{"formula": "hydroxylated α-cristobalite SiO2(101) (single silanols, 4.9 OH/nm²)", "case": "band of the umbrella of CH3 bonded to C (2 modes per cell) at the reacting site after the step O-H* + Hf(MeCp)2Me(OMe) → O-Hf(MeCp)2Me* + MeOH, 1.6 nm² supercell", "xc": "PBEsol", "remark": "such values missed their lab check in r2SCAN+rVV10; the product may have lower forms", "intensity-weighted average harmonic wavenumber [cm⁻¹]": 1344}